Q: What does r2SCAN+rVV10 give for a surface Ru atom (bonded to 9 Ru, and to Si of the adsorbate; level with the adsorbate-free surface's top heavy atom; one of 3 alike) beside intact adsorbed SiF2 on bare Ru(0001) (coverage 0.99 per nm²)?
A: The smallest bond length d(Ru–Ru) is 2.61 Å, the longest Ru–Ru bond is 2.80 Å and the surface–adsorbate Ru–Si bond length is 2.36 Å.